r2SCAN gives a primary knock-on nitrogen atom in BN (space group F-43m) (E_recoil = 56.3 eV, single run, T = 0 K, N = 184 atoms, CN = 4 (B), PKA direction [0.32 -0.48 1], 26° off the PKA→B bond vector, impact parameter b = 0.6 Å to N 4.4 Å ahead) (remark: not checked against measurements) a total formation energy of the relaxed residual defects of 15.37 eV. RPBE on r2SCAN geometries gives a primary knock-on gallium atom in GaSb (space group F-43m) (E_PKA = 6.31 eV, single run, coordination 4 Sb, 144-atom box, 0 K, recoil angle ≈3° to [-1-1-1] and 68° to a PKA-to-neighbor bond vector, impact parameter b = 2.3 Å for Sb 4.5 Å ahead) (remark: not checked against measurements) a total formation energy of the relaxed residual defects of 3.14 eV. HSE06 on r2SCAN geometries predicts that a recoiling N atom in Si3N4 (β-Si3N4 structure, on a threefold axis, bonded to 3 Si, 182-atom cell at 0 K, kicked about 3° off the line of one of its bonds, towards that neighbour, 3° from pointing at a bonded neighbour, 87° from the c axis, on a line that passes 0.1 Å from the Si atom 1.7 Å ahead, one trajectory after a recoil of 51.4 eV) (remark: not checked against measurements) has a total formation energy of the relaxed residual defects of 6.08 eV. r2SCAN molecular dynamics gives a recoiling Hf atom in HfO2 (monoclinic baddeleyite structure, axes a < b < c, β = 99°, bonded to 7 O, 192-atom cell at 0 K, kicked along [-0.66 0.46 -1], 10° from pointing at a bonded neighbour, on a line that passes 0.4 Å from the O atom 2.2 Å ahead) (remark: not checked against measurements) a stored energy of the relaxed damage for a recoil energy of 61.6 eV of 12.94 eV. PBEsol on r2SCAN geometries predicts that a primary knock-on antimony atom in Sb2Te3 (tetradymite, 6 Te neighbours, 140 atoms, 0 K, r2SCAN+rVV10 lattice, kick direction [-0.49 -0.51 1 -0.26], 24° off the nearest bond, impact parameter 1.3 Å at the Te atom 2.9 Å downstream, one simulation after a 13.1 eV kick) (remark: not checked against measurements) has a total formation energy of the relaxed residual defects of 2.79 eV.